First-principles data

- monoclinic ordered Hf0.5Ti0.5O2 [P21/m], +1.2% biaxial strain in the (010) plane: PBE lattice constant a 6.164 Å, lattice constant b 3.613 Å, lattice constant c 7.010 Å, density 6.653 g/cm³, mean distance to the nearest neighbour 1.916 Å, shortest distance from Ti to its first shell of neighbours 1.753 Å; vs measured: unstrained Hf0.5Ti0.5O2 (Pbcn): density = 7.21 g/cm³
- Li2O [Fm-3m], at 6 GPa: r2SCAN lattice constant a 4.488 Å, density 2.196 g/cm³, mean distance to the nearest neighbour 1.943 Å, shortest distance from Li to its first shell of neighbours 1.943 Å, longest distance from Li to its first shell of neighbours 1.943 Å, change in volume -5.467 %; vs measured: Li2O (Fm-3m) at ambient pressure: a = 4.57 Å (room temperature or extrapolated to static limit), density = 2.013 g/cm³ (given as specific gravity)
- trigonal Ga3AlN3P [P3m1]: SCAN (remark: doubtful: it includes the strain energy of another functional's geometry) formation energy -0.50 eV per atom
- orthorhombic InB3N4 [Imm2], at 3 GPa: r²SCAN+D3(BJ) lattice constant a 2.672 Å, lattice constant b 12.42 Å, lattice constant c 5.083 Å, density 4.004 g/cm³, mean distance to the nearest neighbour 1.518 Å, mean distance from the In site to its 3 nearest neighbours 1.872 Å
- ordered Hf0.5Zr0.5SeTe, sheet, +1.5% uniaxial strain along a shortest lattice vector: PET-MAD-S 1.6 (machine-learned potential) energy relative to the unstrained cell 1.652 meV/atom, uniaxial stress, positive in tension 0.806 N/m
- tetragonal GeSc2Se2Te2 [I-4m2]: PBEsol (remark: doubtful: the gap is so narrow that the bands may be inverted) electron effective mass 0.43 electron masses
- trigonal PbSi5C5Sn [P3m1], at 4 GPa: vdW-DF-C09 (remark: doubtful) density of states within about 0.4 eV of the Fermi level 0.128 states/eV per atom
- corundum-type In2S3: HSE06@PBE calculated smallest direct gap 1.296 eV; vs measured: In2S3 (β, I41/amd): smallest direct gap = 2.0 eV (300 K, optical)
- rhombohedral SbGaN2 [R3m]: MACE-MPA-0 (machine-learned potential) lowest optical phonon at the zone centre (negative if imaginary) 60.29 cm⁻¹
- trigonal Ga2AlSbAs2 [P3m1]: r²SCAN+D3(BJ) formation energy -0.34 eV per atom
- lonsdaleite (C) [P63/mmc], at 6 GPa: GFN1-xTB (tight binding) electron effective mass 0.51 electron masses; vs measured: C (diamond, Fd-3m) at ambient pressure: electron mass = 0.386 m_e (single crystal, conductivity, time-resolved cyclotron resonance)
- trigonal MgI2O6 [P3], +1.6% biaxial strain in the (0001) plane, other dimensions held: PET-OMAD-S+D3(BJ) (machine-learned potential) (remark: doubtful: it relaxed to a cell whose proportions differ from the given one's by over 8%) energy relative to the unstrained cell 3.745 meV/atom, mean in-plane stress, positive in tension 2.836 GPa